formula  case  method  remark  smallest eigenvalue of the on-site force-constant matrix of O [eV/Å²]  O self-force constant in the principal direction of intermediate stiffness [eV/Å²]  on-site spring constant k_max of oxygen in the direction of greatest stiffness [eV/Å²]
gallium(III) antimonide  O_Sb, charge state -1, O relaxed off-center  DFT (PBEsol)  from a small supercell, whose images affect the defect strongly; the host's gap nearly or wholly closes in this functional; sensitive to a small gap between the defect's levels  1.8  10.0  12.4